DFT results

* Nb4V3Cr3Si2 (No. 187): r2SCAN D_calc 7.20 g/cm^3, signed distance to the hull of all other phases (positive above) 69 meV per atom, E_coh 5.26 eV/atom, density of states at the Fermi energy 0.61 per eV per atom
* GaNb2O5 (P21/m): r2SCAN maximum local magnetic moment 0.23 Bohr magnetons, saturation magnetization 0.00 T, ferromagnetic stabilization energy relative to the lowest competing magnetic order -7 meV per magnetic atom
* ordered Hf0.5Zr0.5Se2 (No. 164): r2SCAN+rVV10 net magnetization 0.00 μB per atom
* Ag3TaTe4 (No. 215): SCAN atomic volume 32.0 Å³/atom
* RuRh (No. 164): r2SCAN net magnetization 0.00 μB per atom
* Li3Cd28VSe32 (P-42m): r2SCAN+rVV10 D_calc 5.37 g/cm^3, signed distance to the hull of all other phases (positive above) 38 meV per atom, E_coh 2.82 eV/atom
* HgCd3In8Se16 (No. 115): r2SCAN+rVV10 B0 63 GPa
* CaTi4SiN3 (No. 129): r2SCAN atomic volume 13.6 Å³/atom
* SrCo2Ga5 (No. 71): r2SCAN D_calc 6.63 g/cm^3, signed distance to the hull of all other phases (positive above) 68 meV per atom, E_coh 3.47 eV/atom, density of states at the Fermi energy 0.54 per eV per atom
* (0001) ZnAl surface (No. 166): the study of adsorption in HSE06+D4 (starting from r2SCAN's structures) chlorine adsorption energy E_ads at the HSE06-D4 level -0.76 eV
* Nd7ThRu8O24 (No. 6): r2SCAN B0 203 GPa
* (100) SrPbSe2 surface (No. 227): r2SCAN specific surface energy 0.31 J m⁻²
* CaSn2Te3 (I4/mmm): HSE06 computed band gap Eg 0.74 eV
* Nb11RuSi24 (No. 21), Ru as a dilute alloying solute: PBEsol enthalpy of solution of the dopant -1.23 eV, dopant solution enthalpy ΔH_sol at the solid solubility limit 0.61 eV, volume change per dopant atom -5.7 Å3, solute-vacancy binding energy 0.31 eV
* indium monosulfide (No. 160): r2SCAN+rVV10 ΔHf -0.69 eV/atom; vs measured: InS (Pnnm): formation enthalpy -138.1 kJ/mol (298.15 K)
* BaThP2 (R-3m): r2SCAN atomic volume 30.1 Å³/atom
* GeSi7C8 (P3m1), (0001) surface: r2SCAN (remark: may be polar) specific surface energy 3.84 J m⁻²
* Ni3PtSi4 (No. 11): r2SCAN net magnetization 0.00 μB per atom
* Zr2NbVSi2 (No. 115): r2SCAN atomic volume 17.2 Å³/atom
* Pt2Ag2B (No. 127): r2SCAN D_calc 13.37 g/cm^3, signed distance to the hull of all other phases (positive above) -17 meV per atom, E_coh 4.85 eV/atom, density of states at the Fermi energy 0.13 per eV per atom
* Sr7Cu16ZnO24 (No. 6): r2SCAN+U maximum local magnetic moment 0.60 Bohr magnetons, saturation magnetization 0.00 T, ferromagnetic stabilization energy relative to the lowest competing magnetic order -161 meV per magnetic atom
* Pt4Zn11Al (I4/mmm): PBEsol ΔHf -0.38 eV/atom
* Ba2LaYSnOS2 (P4/nmm), (001) surface: r2SCAN+rVV10 specific surface energy 0.46 J m⁻²
* Fe20Ga3B6 (No. 225): r2SCAN net magnetization 1.70 μB per atom
* Lu2In4O9 (P63cm), ion: Cu, by: interstitial, directions: 1: a learned potential (on structures that it relaxed and DFT didn't) ML-potential diffusion barrier for interstitial copper along the most favourable path 1.02 eV
* HgCdSi2As4 (No. 7): DD-RSH-CAM with spin-orbit coupling computed band gap Eg 1.08 eV
* (100) NaCaSbO4 surface (No. 14): r2SCAN specific surface energy 1.00 J m⁻²
* (20-21) GdHS surface (No. 187): r2SCAN specific surface energy 1.17 J m⁻²
* Gd3BiO3 (C2/m): HSE06 computed band gap Eg 0.82 eV
* La2IrTa3O12 (No. 162): r2SCANh net magnetization 0.00 μB per atom
* In2TeSe2 (No. 160): HSE06 computed band gap Eg 0.33 eV
* scandium molybdate (No. 230), H in an interstitial position (H_i): the study of a defect (r2SCAN, against HSE06's band edges) defect formation enthalpy at mid-gap EF under the growth conditions most favourable to the defect -0.09 eV